{"compound": "ordered ZnSe₀.₅Te₀.₅(112̄0) slab", "space_group": "R3m", "system": "6.2 Å film", "method": "DFT-PBEsol", "ionization potential [eV]": 5.4}
{"compound": "SnO (tin oxide)", "space_group": "Pbcm", "system": "2D sheet, 1 layer", "measured": "SnO (P4/nmm): ionisation energy = 4.65 eV (film, p-type, measured in air, photoelectron spectroscopy in air)", "method": "rev-vdW-DF2", "ionization potential [eV]": 5.2}